{"compound": "O vacancy with added H and OH near the interface of SiO2 on the polar faces of 4H-SiC", "system": "0.9 Å into a-SiO₂ from interface 1, SiO₂/4H-SiC(0001) (Si face)", "method": "HSE06", "remark": "one site in one model", "net spin moment (charge state 0) [μB]": 0.00}
{"compound": "V_O + S near the interface of a-HfO₂ on a-SiO₂", "system": "a-HfO₂ side of interface 1, d = 1.2 Å", "method": "HSE06", "remark": "one site in one model", "net spin moment (charge state 0) [μB]": 0.00, "length of the S atom's shortest bond, to Hf (charge state 0) [Å]": 2.469, "intrinsic atomic orbital (IAO) charge of the S atom (charge state 0) [e]": -0.58}
{"compound": "a Si vacancy with added 2 H near the interface of HfSiO4 on Si(001)", "system": "3.1 Å into the Si from interface 1, the upper (001) face of Si against HfSiO4", "method": "HSE06", "remark": "one site in one model", "net spin moment (charge state -1) [μB]": 1, "largest Hirshfeld spin of one atom, on Si (charge state -1) [μB]": 0.27}
{"compound": "an N dangling bond (backed by three Ga) with added OH near the interface of Si3N4 on the polar faces of GaN", "system": "1.0 Å into the GaN from interface 2, the N face, (000-1), of GaN against Si3N4", "method": "HSE06", "remark": "one site in one model; its depth differs with its charge", "net spin moment (charge state +1) [μB]": 1, "largest Hirshfeld spin of one atom, on N (charge state +1) [μB]": 0.73}
{"compound": "interstitial hydrogen near the interface between amorphous ZrO₂ and the underlying amorphous Al₂O₃", "system": "4.2 Å inside a-ZrO₂ from interface 2, coordinated by 1 O (q = +1) or 2 Zr (q = -2)", "method": "HSE06", "remark": "one site in one model", "net spin moment (charge state -2) [μB]": 1, "length of the H atom's shortest bond, to Zr (charge state -2) [Å]": 1.978, "intrinsic atomic orbital (IAO) charge of the H atom (charge state -2) [e]": -0.28, "largest Hirshfeld spin of one atom, on Zr (charge state -2) [μB]": 0.42}